First-principles data

CaYPt4Si4 (P4mm), (001) surface, ending in Si over 2 Pt, Si and Y by r2SCAN meta-GGA → workfunction 4.60 eV
tetragonal LaFe₄Al₈(110) surface (I4/mmm, No. 139), LaFe₂ termination above 2 Al by r2SCAN meta-GGA → workfunction 3.08 eV
monoclinic SnRuS(001) surface (P2₁/c, No. 14), Sn termination above S by r2SCAN meta-GGA → workfunction 4.57 eV
CaAuGa (Pnma), (100) surface, ending in Ca over Ga by r2SCAN meta-GGA → workfunction 2.55 eV
Y2Pd5Si2 (P4/mmm), (101) surface, ending in Pd over Pd and Si by r2SCAN meta-GGA → workfunction 4.28 eV
Ca3Mg3In2Ga (P-62m), (11-21) surface, ending in 2 In over 2 Ca by r2SCAN meta-GGA → workfunction 3.53 eV
orthorhombic Ni₂RhS₄(101) surface (Imma, No. 74), a half layer of Ni termination above Ni and 3 S by r2SCAN meta-GGA → workfunction 4.98 eV
hexagonal Hf₃IrCu₂Al₃(0001) surface (P6̄2m, No. 189), Hf₃Ir termination above Cu₂Al₃ by r2SCAN meta-GGA → workfunction 4.52 eV
Sb16Se3 (R-3m), (10-14) surface, ending in Se over Sb by r2SCAN+rVV10 → workfunction 4.39 eV
Ni2ZrSb (P63/mmc), (0001) surface, ending in Zr over Ni by r2SCAN meta-GGA → workfunction 2.97 eV
D019 Fe₃Ga(101̄0) surface, FeGa termination above 2 Fe by r2SCAN meta-GGA → workfunction 4.62 eV
B2 YIr(111) surface, Ir termination above Y by r2SCAN meta-GGA → workfunction 3.90 eV